| Compound | System | Functional | Remark | Vacuum level with the adsorbate relative to that of the adsorbate-free surface [eV] |
|---|---|---|---|---|
| OH-terminated m-HfO2(001) (7.6 bridging OH nm⁻²) | intact adsorbed Cl2, adsorbate coverage of 0.95 per nm² | r²SCAN on r²SCAN+rVV10 geometries | - | 0.14 |
| Si(100)-(2×1) with every dimer capped by one NH2 and one H, the NH2 groups aligned on one side of the row | reacted CO2 (inserted into a surface Si-Si bond), adsorbate coverage of 0.85 per nm² | r²SCAN on r²SCAN+rVV10 geometries | other products may be lower | 0.44 |
| hydroxylated (0001) slab of wurtzite ZnO (bridging OH: 5.6 nm⁻²) | intact adsorbed Hf(NMe2)4, adsorbate coverage of 0.92 per nm² | r²SCAN on r²SCAN+rVV10 geometries | the slab has an unscreened polarization field; a bond of the surface opens | 1.40 |
| bare alpha-Al2O3 (0001) | intact adsorbed Ti(OMe)4, adsorbate coverage of 0.73 per nm² | r²SCAN on r²SCAN+rVV10 geometries | - | -0.78 |
| clean (-111)-oriented monoclinic ZrO2 surface | intact adsorbed dicobalt hexacarbonyl tert-butylacetylene, adsorbate coverage of 0.75 per nm² | r²SCAN on r²SCAN+rVV10 geometries | at best metastable, as a reacted form is lower | 0.08 |
| F-covered AlN(0001) (3 F per 4 topmost Al) | intact adsorbed aniline, adsorbate coverage of 1.00 per nm² | r²SCAN on r²SCAN+rVV10 geometries | the slab has an unscreened polarization field; a bond of the surface opens | -0.30 |
| pristine (10-10) facet of β-phase Si3N4 | intact adsorbed HCl, adsorbate coverage of 0.76 per nm² | r²SCAN on r²SCAN+rVV10 geometries | at best metastable, as a reacted form is lower | -0.62 |
| hydroxylated anatase TiO2(001), with 4.7 terminal OH per nm² | adsorbed product of the step O-TiBr3* + H2O → O-TiBr2(OH)* + HBr (earlier: TiBr4 binds at O-H and loses Br as HBr), coverage 0.78 per nm² | r²SCAN on r²SCAN+rVV10 geometries | the real surface's full reconstruction is left out; the product may have lower forms | 0.13 |